{"formula": "amorphous SiO2 with 4.1 OH per nm²", "case": "reaction O-H* + (O)2Si(SiCl3)Cl* → (O)3Si(SiCl3)* + HCl (later ligand exchange; following O-H* + Si2Cl6 → O-Si(SiCl3)Cl2* + HCl and then O-H* + O-Si(SiCl3)Cl2* → (O)2Si(SiCl3)Cl* + HCl; the grafted Si is bonded to two O of the surface; SiCl3 = trichlorosilyl), 1.45 nm² cell", "xc": "rev-vdW-DF2//r2SCAN+rVV10", "remark": "not checked against measurements; may be largely strain; one patch of a glass that a learned potential made", "ΔE_rxn (separated products) [eV]": 2.01, "energy change of reaction up to the adsorbed products [eV]": 1.79, "desorption energy E_des (gaseous product) [eV]": 0.21}
{"formula": "underdense amorphous InGaZnO4 of density 4.75 g/cm³", "case": "O atom (bonded to 2 In and 1 Ga at 1.89 to 2.15 Å), non-defective cell, melt-quench realization 6", "xc": "DFT-r2SCAN", "remark": "such values missed their lab check; a learned potential made the glass", "¹⁷O C_Q [MHz]": 5.33, "asymmetry ηQ of the quadrupole coupling tensor": 0.61}
{"formula": "Si(nPr)Cl3 adsorbed on Si(100)-(2×1), with one H on each dimer atom", "case": "non-dissociative adsorption, θ = 0.85 nm⁻²", "xc": "r2SCAN+rVV10", "energy cost of deforming the surface to its adsorbed geometry [eV]": 0.00, "energy cost of distorting the adsorbate from its free geometry to its adsorbed geometry [eV]": 0.00, "adsorbate-surface interaction energy E_int at the adsorbed geometry [eV]": -0.39, "non-local van der Waals contribution to the adsorption energy [eV]": -0.32}
{"formula": "the reaction SiF(CH3)3* → SiF(CH3)2* + CH3* on Ru(0001)", "xc": "harmonic transition-state theory on r2SCAN+rVV10//rev-vdW-DF2", "remark": "the same calculation in rev-vdW-DF2 missed its lab check on barriers", "log10 of the rate constant of the forward reaction in s⁻¹ at 200 °C": 4.8, "log10 of the rate constant of the forward reaction in s⁻¹ at 300 °C": 5.8, "log10 of the rate constant of the forward reaction in s⁻¹ at 400 °C": 6.4, "log10 kb (s⁻¹ per site, unit coverages) at 300 °C": -2.7, "log10 of the reaction probability per gas-surface collision at 300 °C": -4.5}
{"formula": "m-HfO2", "case": "Ba-for-Hf substitution, charge-state-specific ground-state geometry", "xc": "DFT-HSE06", "remark": "not checked against measurements", "lowest eigenvalue of the elastic dipole tensor in charge state -2, with the Fermi level at the VBM (positive for lattice expansion) [eV]": 17.9, "second-largest principal value of the elastic dipole tensor Pij at q = -2 with the Fermi level at the valence band edge (positive sign for expansion) [eV]": 27.5, "highest elastic dipole principal value for the defect with charge -2, Fermi level at the top of the valence band (expansion positive) [eV]": 38.0}